Calculated properties

reaction Ru(EtCp)2(g) + 5 H2(g) → Ru(s) + 7 C2H4(g) by optB88-vdW//rev-vdW-DF2 (remark: this method missed its lab check, putting depositions too far uphill) → electronic energy of reaction 2.10 eV, thermodynamic driving force as ΔG of reaction at 200 °C, each gas at 1 bar 0.78 eV, thermodynamic driving force as ΔG of reaction at 300 °C, each gas at 1 bar 0.40 eV, thermodynamic driving force as ΔG of reaction at 400 °C, each gas at 1 bar 0.05 eV
diamond cubic Si (Fd-3m), interstitial Hf, charge +1, spin 3/2, about Td symmetry, nucleus: Si with 4 Si at 2.32 to 2.35 Å, 4.84 Å from the atom with the most spin, mean of 4 alike by DD-PBE0 on HSE06 geometries → N↑ − N↓ in the atom's Voronoi cell 0.017 electrons
the gas-phase dissociative electron attachment e⁻ + GeH2MeCl → GeHMeCl + H⁻ by r²SCAN-D4//ωB97X-D3(BJ) (remark: not checked against measurements) → thermochemical threshold at 0 K 2.71 eV
the gas-phase dissociative electron attachment e⁻ + TaOF3 → TaF3 + O⁻ by CCSD(T)//ωB97X-D3(BJ) (remark: not checked against measurements) → thermochemical threshold at 0 K 6.55 eV
B-substituted wurtzite GaN (4.17% cation-site substitution), ε = -1% (biaxial), (0001) film, Ga$_{46}$B$_2$N$_{48}$ SQS supercell, collective wurtzite-to-wurtzite inversion via the layered-hexagonal geometry by PBEsol (remark: not checked against measurements) → polarization reversal barrier 560.2 meV per formula unit, end-point energy difference of the switching path (final minus initial) at fixed dopant arrangement 0.0 meV per formula unit
Br-covered RuAl(110) at a coverage of 8.0 Br atoms/nm², starting from the clean surface, A = 1.00 nm² per surface cell by r²SCAN+rVV10 (remark: r2SCAN+rVV10's magnetism here may be an artefact) → mean Bader charge before modification of surface Al bonded to 1 Br of the added atoms 1.72 e, mean Bader charge of surface Al bonded to 1 added Br, after modification 2.08 e, initial mean bond distance to back-bonded Ru neighbors, intact bonds, for surface Al that takes up 1 added Br 2.574 Å, post-modification average Al–Ru back-bond distance (unbroken bonds) at surface Al sites with 1 added Br 2.552 Å
V_O with added H near the a-HfO$_2$/a-InGaZn$_4$O$_7$ interface, in the amorphous InGaZn$_4$O$_7$, 1.8 Å away from interface 1 by HISS (remark: one site in one model; a lower structure may be missing; the passivant doesn't stay bonded at the defect; not checked against measurements) → energy released on binding a free H atom, with the Fermi level at the valence-band maximum of amorphous InGaZn$_4$O$_7$ 5.82 eV, detachment energy of hydrogen as a free atom when the Fermi level lies at midgap of amorphous InGaZn$_4$O$_7$ 4.12 eV
the reaction SiH2I* → SiHI* + H* on Si-terminated TiSi(210) (axes b < c < a) by optB88-vdW//rev-vdW-DF2 (remark: not checked against measurements) → ΔE of reaction with adsorbates at infinite separation 0.11 eV
amorphous mixed oxide of indium, gallium and zinc in the atomic proportions 1:1:2, O atom (bonded to 1 In, 1 Ga and 1 Zn; 3.10 Å from the defect) at an O vacancy (charge 0; the missing O was bonded to 1 Ga and 2 Zn; nearest metals Ga at 1.5 Å, Zn at 1.6 Å, Zn at 1.7 Å, Zn at 3.2 Å and Ga at 3.3 Å) by LAK on r²SCAN geometries (remark: such values missed their lab check; a learned potential made the glass) → ¹⁷O QCC (C_Q) 4.48 MHz
the gas-phase dissociation SnF4(OH2)⁻ (in loosely held pieces) → SnF3(OH2) + F⁻ by ωB97M-V//ωB97X-D3(BJ) (remark: not checked against measurements) → E$_{diss}$ at 0 K 3.60 eV
monoclinic HfO2 (P21/c), interstitial B, charge -1 by r2SCAN → atoms-in-molecules (AIM) charge of one oxygen atom 2.8 Å from the defect's center -1.36 e, Bader charge of one O atom 2.9 Å from the defect center (lower value of the 2 types at that distance) -1.35 e, Bader charge on a single O atom at 2.9 Å from the defect centre, the higher of 2 distinct values there -1.29 e, mean Bader charge per atom for 2 O atoms lying 3.0 Å from the defect center -1.35 e, mean Bader charge per atom for 2 Hf atoms lying 3.1 Å from the defect center 2.63 e, atoms-in-molecules (AIM) charge of one oxygen atom 3.2 Å from the defect's center -1.30 e
3-hexyne adsorbed on amorphous Al2O3 with 7.2 OH per nm², undissociated, 0.45 molecules/nm² by ωB97M-V//r²SCAN+rVV10 (remark: not checked against measurements; one small patch, and a learned potential made the glass; the surface is metastable, as it has a lower form; a bond of the surface opens) → adsorption energy (negative if bound) -0.91 eV
bimolecular oxidative-addition reaction between MoI$_4$(g) and NH$_3$(g) producing MoH(NH$_2$)I$_4$(g) by PBE0-D3(BJ)//ωB97X-D3(BJ) (remark: the same calculation in ωB97M-V missed its lab check on transition metals' reaction enthalpies) → ΔH$_{rxn}$ at 298 K 87.3 kJ/mol
bare Al(111), surface Al atom (bonded to 7 Al, and to Cl and Hf of the adsorbate; 0.3 Å above the adsorbate-free surface's top heavy atom) beside intact adsorbed HfCl4, coverage 0.91 per nm² by r²SCAN on r²SCAN+rVV10 geometries → initial-state Bader charge of Al (no core hole) 0.56 e, Q$_{Bader}$ of Al (final state, incl. core-hole charge) -0.66 e
monoclinic HfO2(010) between Mo(110) electrodes, Mo atom (bonded to 1 O at 2.07 Å and 9 Mo at 2.57 to 3.18 Å; in the electrode's outer plane) in a stack by r²SCAN ΔSCF (remark: atoms' shifts narrowly missed their lab check; one small model of the interface) → Mo 3d5/2 binding energy relative to the Fermi level, calibrated to one measured line 228.21 eV, ΔBE (Mo 3d, vs. electrode-interior mean) 0.07 eV
VSi$_2$ (P6$_2$22, No. 180), freestanding (0001) thin film (t = 0.63 nm), 3 monolayers by r2SCAN (remark: magnetic here, unlike the bulk, perhaps spuriously) → largest atomic moment, m$_{max}$ 1.39 μ_B, minimum local magnetic moment (negative if antiparallel to the largest) -0.03 μ_B, signed sum of atomic magnetic moments in the 9-atom cell 2.79 μ_B
monoclinic ZrO$_2$ (P2$_1$/c, No. 14), Ti on the Zr site, charge -2, spin 1, about C1 symmetry, nucleus: O with 3 Zr at 2.11 to 2.20 Å and 1 Ti at 2.26 Å, 2.26 Å from the atom with the most spin by HSE06 → ¹⁷O HFC principal value A$_{ii}$ (lowest in magnitude) 0.23 MHz, intermediate-magnitude principal value of the ¹⁷O hyperfine tensor 2.26 MHz, ¹⁷O principal hyperfine coupling constant (largest in magnitude) 3.40 MHz, core contribution to the ¹⁷O Fermi contact term 0.36 MHz
O-covered Mo(110) (0.50 ML, threefold sites, 2×1), C atom (in C3H3N2; bonded to 2 N, and to 2 Mo of the surface) of reacted imidazole (split into C3H3N2 (on Mo) and H (on Mo)), coverage 0.89 × 10¹⁴ cm⁻² by r²SCAN on r²SCAN+rVV10 geometries (remark: other products may be lower) → initial-state Bader charge of C (no core hole) 0.76 e, Q$_{Bader}$ of C (final state, incl. core-hole charge) -0.22 e, number of electrons gained by the adsorbate on core-hole formation from Bader analysis, which overestimates the charge transfer 0.78
β-Si$_3$N$_4$ (P6$_3$/m, No. 176), defect pair of Ge on the Si site and C on the N site, defect charge -1, N site with CN = 3, host d(N–Si) = 1.73–1.74 Å by r2SCAN (remark: such values missed their lab check) → initial-state ΔE$_B$(N 1s), defective minus perfect crystal, for a single atom 2.3 Å from the defect centre (lower signed value of 2 site types there) -0.69 eV, initial-state chemical shift of the nitrogen 1s binding energy, referenced to the perfect lattice, for the atom with the higher value of 2 distinct kinds lying 2.3 Å from the centre of the defect -0.63 eV, N 1s binding energy shift relative to defect-free bulk in the initial-state approximation (single atom 2.4 Å from the defect centre) -0.58 eV, initial-state E$_B$(defective) − E$_B$(pristine) for N 1s, averaged over 3 atoms 3.0 Å from the defect center -0.64 eV, N 1s binding energy shift relative to defect-free bulk in the initial-state approximation (single atom 3.3 Å from the defect centre) -0.72 eV, N 1s binding energy shift relative to defect-free bulk in the initial-state approximation (single atom 3.6 Å from the defect centre) -0.69 eV
Si$_2$N$_2$O (Cmc2$_1$, No. 36), defect pair of an O vacancy and N on the O site, charge +1, Cs symmetry, atom: the defect's N, with 2 Si as neighbours by r2SCAN (remark: the structure may be metastable in r2SCAN) → highest local vibrational mode (LVM) frequency with only this atom allowed to move 1216 cm⁻¹, ν̃_E (intermediate-stiffness axis, all other atoms fixed) 438 cm⁻¹, lowest principal Einstein frequency of the atom with the rest of the lattice held fixed 295 cm⁻¹
gas-phase dissociation InMe(NiPr2)⁺ → InMe + NiPr2⁺ (rearranged) by ωB97M-V//ωB97X-D3(BJ) (remark: not checked against measurements) → E$_{diss}$ at 0 K 0.61 eV
gas-phase ion-pair formation e⁻ + SiMe(OEt)2 → SiMe(OEt)⁺ + OEt⁻ + e⁻ by CCSD(T)//ωB97X-D3(BJ) (remark: not checked against measurements) → thermochemical threshold at 0 K 9.58 eV
bare Pnma-NiSi(010) (b < a, c), RuO4 adsorbed, slab cell with a surface area of 1.13 nm² by r²SCAN+rVV10 (remark: not checked against measurements; the adsorbed molecule has a nearly broken bond; the slab has a lower form) → ΔE$_{ads}$ for the molecularly adsorbed state (negative = stable) -7.80 eV
amorphous In-Zn oxide (In:Zn = 1:2), O atom (neighbours Zn at 1.93 Å (which has 4 O), Zn at 1.93 Å (3 O), Zn at 1.95 Å (4 O), Zn at 2.06 Å (4 O); 3.12 Å from the defect) at an O vacancy (charge +1; the missing O was bonded to 1 In and 2 Zn; nearest metals Zn at 1.9 Å, Zn at 1.9 Å, In at 2.1 Å, Zn at 3.3 Å and Zn at 3.4 Å) by LAK on r²SCAN geometries (remark: a learned potential made the glass; this form is never the stable one in HSE06) → atomic s spin population ρ$_s$ in the PAW sphere 0.004 electrons, p-projected spin density integrated over the atomic PAW sphere 0.051 electrons